Computed values

## trigonal Cs2Gd2TeS3 (P3m1, no. 156)
r²SCAN+rVV10 results
density-of-states mass of conduction electrons: 1.0 m0
effective density of states for electrons at T = 300 K: 2.6e+19 cm⁻³
energy distance to the next-lowest conduction band with the same spin orientation: 0.01 eV
valence-band hole effective mass: 0.86 m0
mdh*: 1.9 m0
valence-band effective DOS at 300 K: 6.5e+19 cm⁻³

## AuRhF5 (C2/c)
DFT (r2SCAN) results
energy above the hull (EAH): 99 meV/atom
cohesive energy Ec: 3.27 eV/atom
mass per unit volume: 6.22 g/cm³
SOC-corrected formation energy: -1.384 eV/atom

## tetragonal La2Ir3ZnAs4 (P-4m2, no. 115)
DFT (r2SCAN) results
unscreened Drude plasma energy: 4.13 eV
lowest bare plasma energy over all polarisations: 3.19 eV
lowest plasmon frequency: 16.62 eV
αs (opaque sample): 49 %
daylight transmittance of a 10 nm film: 34 %
spectral width of the hyperbolic regime: 0.00 eV

## orthorhombic Mg3Ni4P4 (Immm, no. 71)
DFT (r2SCAN) results
400–700 nm absorption cross section per volume of a sphere in water in the small-particle limit: 14 μm²/μm³
700–1350 nm absorption cross section per volume of a sphere in water in the small-particle limit: 8.0 μm²/μm³